Simulation summary

Ca3IrN3 (P63/m) by r2SCAN -> absorption cross section per particle volume (C_abs/V) for a small sphere immersed in water, 400 to 700 nm 7.5 μm²/μm³, absorption cross section per particle volume (C_abs/V) for a small sphere immersed in water, 700 to 1350 nm 7.6 μm²/μm³
ZnIn12Bi3 (P4/mmm) by r2SCAN -> absorption cross section per particle volume (C_abs/V) for a small sphere immersed in water, 400 to 700 nm 6.3 μm²/μm³, absorption cross section per particle volume (C_abs/V) for a small sphere immersed in water, 700 to 1350 nm 1.4 μm²/μm³
AgTe2 (Pnnm) by r2SCAN+rVV10 -> absorption cross section per particle volume (C_abs/V) for a small sphere immersed in water, 400 to 700 nm 20 μm²/μm³, absorption cross section per particle volume (C_abs/V) for a small sphere immersed in water, 700 to 1350 nm 14 μm²/μm³
Sr2Zn5Ga (Cmcm) by r2SCAN -> absorption cross section per particle volume (C_abs/V) for a small sphere immersed in water, 400 to 700 nm 23 μm²/μm³, absorption cross section per particle volume (C_abs/V) for a small sphere immersed in water, 700 to 1350 nm 4.4 μm²/μm³
Y6Sb5Te (C2/m) by r2SCAN+rVV10 -> absorption cross section per particle volume (C_abs/V) for a small sphere immersed in water, 400 to 700 nm 12 μm²/μm³, absorption cross section per particle volume (C_abs/V) for a small sphere immersed in water, 700 to 1350 nm 3.7 μm²/μm³
Mg3Rh4As (I4/mmm) by r2SCAN -> absorption cross section per particle volume (C_abs/V) for a small sphere immersed in water, 400 to 700 nm 16 μm²/μm³, absorption cross section per particle volume (C_abs/V) for a small sphere immersed in water, 700 to 1350 nm 5.1 μm²/μm³
Mg3Pt2Cu (Cmmm) by r2SCAN -> absorption cross section per particle volume (C_abs/V) for a small sphere immersed in water, 400 to 700 nm 21 μm²/μm³, absorption cross section per particle volume (C_abs/V) for a small sphere immersed in water, 700 to 1350 nm 2.7 μm²/μm³
TiW (Pmmn) by r2SCAN -> absorption cross section per particle volume (C_abs/V) for a small sphere immersed in water, 400 to 700 nm 12 μm²/μm³, absorption cross section per particle volume (C_abs/V) for a small sphere immersed in water, 700 to 1350 nm 4.4 μm²/μm³
MgAu6Zn5 (Immm) by r2SCAN -> absorption cross section per particle volume (C_abs/V) for a small sphere immersed in water, 400 to 700 nm 12 μm²/μm³, absorption cross section per particle volume (C_abs/V) for a small sphere immersed in water, 700 to 1350 nm 2.0 μm²/μm³
ThRu2B2 (Fddd) by r2SCAN -> absorption cross section per particle volume (C_abs/V) for a small sphere immersed in water, 400 to 700 nm 10 μm²/μm³, absorption cross section per particle volume (C_abs/V) for a small sphere immersed in water, 700 to 1350 nm 4.0 μm²/μm³
iodine pentachloride (Pm) by r2SCAN+rVV10 -> absorption cross section per particle volume (C_abs/V) for a small sphere immersed in water, 400 to 700 nm 15 μm²/μm³, absorption cross section per particle volume (C_abs/V) for a small sphere immersed in water, 700 to 1350 nm 9.6 μm²/μm³
Cu3SiSe4 (I-42m) by r2SCAN -> absorption cross section per particle volume (C_abs/V) for a small sphere immersed in water, 400 to 700 nm 4.4 μm²/μm³, absorption cross section per particle volume (C_abs/V) for a small sphere immersed in water, 700 to 1350 nm 17 μm²/μm³
Cu7ZnSi2 (I4/mmm) by r2SCAN -> absorption cross section per particle volume (C_abs/V) for a small sphere immersed in water, 400 to 700 nm 31 μm²/μm³, absorption cross section per particle volume (C_abs/V) for a small sphere immersed in water, 700 to 1350 nm 1.8 μm²/μm³
WPd6Pt2 (C2/m) by r2SCAN -> absorption cross section per particle volume (C_abs/V) for a small sphere immersed in water, 400 to 700 nm 9.1 μm²/μm³, absorption cross section per particle volume (C_abs/V) for a small sphere immersed in water, 700 to 1350 nm 2.7 μm²/μm³
TiCoPdSn (F-43m) by r2SCAN -> absorption cross section per particle volume (C_abs/V) for a small sphere immersed in water, 400 to 700 nm 11 μm²/μm³, absorption cross section per particle volume (C_abs/V) for a small sphere immersed in water, 700 to 1350 nm 5.7 μm²/μm³
CrCoH (Pmma) by r2SCAN -> absorption cross section per particle volume (C_abs/V) for a small sphere immersed in water, 400 to 700 nm 8.4 μm²/μm³, absorption cross section per particle volume (C_abs/V) for a small sphere immersed in water, 700 to 1350 nm 3.0 μm²/μm³
TaRh6Pt2 (C2/m) by r2SCAN -> absorption cross section per particle volume (C_abs/V) for a small sphere immersed in water, 400 to 700 nm 9.1 μm²/μm³, absorption cross section per particle volume (C_abs/V) for a small sphere immersed in water, 700 to 1350 nm 2.2 μm²/μm³
Mn2MoAl (Fm-3m) by r2SCAN -> absorption cross section per particle volume (C_abs/V) for a small sphere immersed in water, 400 to 700 nm 9.7 μm²/μm³, absorption cross section per particle volume (C_abs/V) for a small sphere immersed in water, 700 to 1350 nm 4.4 μm²/μm³
SrNiRh2Ga4 (R-3m) by r2SCAN -> absorption cross section per particle volume (C_abs/V) for a small sphere immersed in water, 400 to 700 nm 25 μm²/μm³, absorption cross section per particle volume (C_abs/V) for a small sphere immersed in water, 700 to 1350 nm 5.2 μm²/μm³
HfMo2Ga2 (P4/mbm) by r2SCAN -> absorption cross section per particle volume (C_abs/V) for a small sphere immersed in water, 400 to 700 nm 9.5 μm²/μm³, absorption cross section per particle volume (C_abs/V) for a small sphere immersed in water, 700 to 1350 nm 4.3 μm²/μm³
BaSrAgGe (F-43m) by r2SCAN -> absorption cross section per particle volume (C_abs/V) for a small sphere immersed in water, 400 to 700 nm 17 μm²/μm³, absorption cross section per particle volume (C_abs/V) for a small sphere immersed in water, 700 to 1350 nm 7.3 μm²/μm³
Y8Si3PTe3 (R-3m) by r2SCAN+rVV10 -> absorption cross section per particle volume (C_abs/V) for a small sphere immersed in water, 400 to 700 nm 16 μm²/μm³, absorption cross section per particle volume (C_abs/V) for a small sphere immersed in water, 700 to 1350 nm 6.1 μm²/μm³
Y6Rh5Pt (Cmmm) by r2SCAN -> absorption cross section per particle volume (C_abs/V) for a small sphere immersed in water, 400 to 700 nm 25 μm²/μm³, absorption cross section per particle volume (C_abs/V) for a small sphere immersed in water, 700 to 1350 nm 5.7 μm²/μm³
Ti3TaC4 (Pm-3m) by r2SCAN -> absorption cross section per particle volume (C_abs/V) for a small sphere immersed in water, 400 to 700 nm 9.0 μm²/μm³, absorption cross section per particle volume (C_abs/V) for a small sphere immersed in water, 700 to 1350 nm 9.5 μm²/μm³